1. ScP2 (P6/mmm): MACE-MPA-0 (machine-learned potential) volume 16.7 Å³ per atom